crystal  space group  functional  net magnetization [μ_B/atom]
NiCo(SeO3)2  P21/c  r²SCAN  0.00